{"formula": "CaZrV2O8", "sg": "I-4m2, no. 119", "case": "Hf-for-vanadium substitution (site 1 of 2), 1 in every 6 substituted", "xc": "DFT-r2SCAN", "substitution energy [eV]": 1.2}
{"formula": "C15 TaCr2", "case": "Zr-for-Cr substitution, 1 in every 16 substituted", "xc": "DFT (LDA)", "remark": "doubtful: it includes the strain energy of another functional's geometry", "substitution energy [eV]": 1.5}
{"formula": "1T-silicon ditelluride", "case": "Na-for-Si substitution, 1 in every 9 substituted", "xc": "PET-OMAD-S (machine-learned potential)", "remark": "doubtful: it includes the strain energy of another functional's geometry", "substitution energy [eV]": 0.5}
{"formula": "Ge2SSe", "sg": "P3m1, no. 156", "case": "As-for-S substitution (site 1 of 3), 1 in every 12 substituted", "xc": "DFT-r2SCAN", "remark": "doubtful: it includes the strain energy of another functional's geometry", "substitution energy [eV]": 0.6}
{"formula": "Ge3Bi2Te6", "sg": "Cm, no. 8", "case": "I-for-Te substitution (site 4 of 6), 1 in every 18 substituted", "xc": "MACE-MPA-0 (machine-learned potential)", "remark": "doubtful: it includes the strain energy of another functional's geometry", "substitution energy [eV]": 0.0}
{"formula": "Cu2HgGeS2Se2", "sg": "Fmm2", "case": "In substituting for Hg, 1 in 4", "xc": "DFT-HSE06", "remark": "doubtful: it includes the strain energy of another functional's geometry", "substitution energy [eV]": 0.1}
{"formula": "V2PtSi2", "sg": "P4/mbm", "case": "Mo substituting for V, 1 in 12", "xc": "DFT-HSE06", "remark": "doubtful: it includes the strain energy of another functional's geometry", "substitution energy [eV]": 0.6}
{"formula": "Hf3Ta4C7", "sg": "Cm, no. 8", "case": "N-for-C substitution (site 6 of 7), 1 in every 21 substituted", "xc": "DFT-r2SCAN", "substitution energy [eV]": -1.3}
{"formula": "In4GaAlSb6", "sg": "Pmm2", "case": "Pb substituting for In (site 2 of 4), 1 in 8", "xc": "DFT (LDA)", "remark": "doubtful: it includes the strain energy of another functional's geometry", "substitution energy [eV]": 0.3}
{"formula": "LaCuSe2", "sg": "P21/c, no. 14", "case": "Sb-for-Se substitution (3-fold site), 1 in every 16 substituted", "xc": "vdW-DF-cx", "remark": "doubtful: it includes the strain energy of another functional's geometry", "substitution energy [eV]": 2.1}
{"formula": "Zr5InPb3", "sg": "P63/mcm", "case": "Sn substituting for In, 1 in 4", "xc": "PET-OMat-S (machine-learned potential)", "substitution energy [eV]": -0.6}
{"formula": "super-Cmcm indium monoantimonide", "case": "Ir-for-In substitution (site 1 of 2), 1 in every 12 substituted", "xc": "rev-vdW-DF2", "remark": "doubtful: it includes the strain energy of another functional's geometry", "substitution energy [eV]": 1.3}
{"formula": "ScAuAl", "sg": "P-62c, no. 190", "case": "Pd-for-Au substitution (next to 6 Al and 3 Sc), 1 in every 12 substituted", "xc": "PET-OMAD-S (machine-learned potential)", "substitution energy [eV]": -0.4}
{"formula": "GaAl3As4", "sg": "Cm, no. 8", "case": "B-for-Ga substitution (site 1 of 2), 1 in every 4 substituted", "xc": "MACE-MPA-0 (machine-learned potential)", "substitution energy [eV]": 1.9}
{"formula": "RbKAuP", "sg": "Ama2, no. 40", "case": "S-for-P substitution, 1 in every 8 substituted", "xc": "SevenNet-0 (machine-learned potential)", "substitution energy [eV]": -0.9}
{"formula": "Mo3S4", "sg": "R-3, no. 148", "case": "vanadium-for-Mo substitution, 1 in every 12 substituted", "xc": "r2SCAN+rVV10", "remark": "doubtful: it includes the strain energy of another functional's geometry", "substitution energy [eV]": -0.7}
{"formula": "InSiTe3", "sg": "P-31m", "case": "Ca substituting for In, 1 in 6", "xc": "PET-OMAD-S (machine-learned potential)", "remark": "doubtful: it includes the strain energy of another functional's geometry", "substitution energy [eV]": -2.0}
{"formula": "Sr2PtZn3Ga4", "sg": "C222, no. 21", "case": "Au-for-Zn substitution (5-fold site), 1 in every 9 substituted", "xc": "DFT-PBEsol", "substitution energy [eV]": -0.7}
{"formula": "Cd2Hg4Se3Te3", "sg": "Cm, no. 8", "case": "In-for-Hg substitution (next to 2 Se and 2 Te), 1 in every 12 substituted", "xc": "DFT (LDA)", "remark": "doubtful: it includes the strain energy of another functional's geometry", "substitution energy [eV]": -0.2}
{"formula": "Ba2GaTe4", "sg": "P21/m, no. 11", "case": "Bi-for-Te substitution (site 2 of 3), 1 in every 16 substituted", "xc": "rev-vdW-DF2", "remark": "doubtful: it includes the strain energy of another functional's geometry", "substitution energy [eV]": 2.0}
{"formula": "cubic SrTiO3", "sg": "Pm-3m", "case": "Mo substituting for Ti, 1 in 8", "xc": "DFT-r2SCAN", "substitution energy [eV]": 4.3}
{"formula": "infinite-layer barium cuprate", "case": "Se-for-O substitution, 1 in every 16 substituted", "xc": "SevenNet-l3i5 (machine-learned potential)", "substitution energy [eV]": 2.8}
{"formula": "Hf2AlGe4", "sg": "P-4m2", "case": "Nb substituting for Hf, 1 in 8", "xc": "DFT-PBEsol", "substitution energy [eV]": 0.5}
{"formula": "Ba2NH (barium hydride nitride)", "sg": "P-3m1, no. 164", "case": "C-for-N substitution, 1 in every 9 substituted", "xc": "DFT-HSE06", "remark": "doubtful: it includes the strain energy of another functional's geometry", "substitution energy [eV]": 3.7}